With HSE06, we obtain for the (100) surface of tetragonal Mn₂ZrGe₂ (I4/mmm) (7.5-Å-thick slab) a net magnetic moment μ of 1.6 μB per atom.